IrMoTa$_2$ (Fm$\bar{3}$m) was studied in r2SCAN, where its shear modulus of elasticity equals 122 GPa and its Young's modulus equals 318 GPa.
Within r2SCAN+rVV10, MgPd$_6$Sn (P4/mmm) is found to have a shear modulus of elasticity of 45 GPa and a Young's modulus of 124 GPa.
Within r2SCAN+rVV10, Ag2Zn(SCN)4 (C2/c) is found to have a shear modulus of elasticity of 8 GPa and a Young's modulus of 20 GPa.
Y2RhGa (Fm-3m) was studied in r2SCAN+rVV10, where its shear modulus of elasticity equals 34 GPa and its Young's modulus equals 91 GPa.